compound, symmetry, theory, lattice constant a [Å], lattice constant c [Å], density [g/cm³], mean distance to the nearest neighbour [Å]
Ta4WZrC6, P3m1, PBE, 3.177, 15.57, 13.06, 2.232